Calculated properties

Compound & Space group & Case & Method & Remark & Result \\
\hline
TaSnSSe3 & - & 2D sheet & revPBE & - & electron work function 5.18 eV \\
LaFe3Si2 & P6/mmm, hexagonal & +1.2% equibiaxial strain in (0001) & DFT (PBE) & - & volume 15.2 Å³/atom \\
Cs2AlGaS4 & C2 & -2.4% biaxial strain in the (001) plane & PET-OMat-S (machine-learned potential) & - & E(ε) − E(0) 3.079 meV/atom; direction-averaged in-plane stress σip (positive for tension) -0.667 GPa \\
CoNi3Si8 & Pmmm, orthorhombic & (001) in-plane biaxial strain of +2%, no out-of-plane cell relaxation & r2SCAN meta-GGA & - & DOS within ~0.4 eV of EF 0.180 states/eV per atom; E(ε) − E(0) 12.14 meV/atom; direction-averaged in-plane stress σip (positive for tension) 7.188 GPa \\
Hf4PdGe8 & Pmm2, orthorhombic & pressurized to 5 GPa & DFT (PBEsol) & - & volume 16.8 Å³/atom \\
BaSrCaMgSi2O8 & P3m1 & - & DFT (PBE) & - & a 5.529 Å; unit-cell edge length c 6.979 Å; density ρ 4.256 g/cm3; average nearest-neighbour interatomic distance 1.853 Å \\
As4Se3S3 & - & 2D sheet, uniaxial strain εxx = +2%, x ∥ shortest lattice vector & DFT (PBE) & doubtful & electron affinity χ 3.65 eV \\
SbNb2AsO10 & Pm, monoclinic & fixed SbNb2VO10 cell & DFT (PBEsol) & - & calculated band gap Eg 0.00 eV \\